- wurtzite gallium mononitride (space group P6_3mc, hexagonal), Fe-B pair (Fe_Ga–B_Ga), ground-state structure at each charge state q: DFT (r2SCAN) (remark: not checked against measurements) (0/-) charge transition level above the VBM 2.30 eV, linear pressure coefficient of ε(0/-1) − E_VBM 14 meV/GPa, pressure coefficient of the depth of the (0/-1) charge transition level below the conduction band edge 22 meV/GPa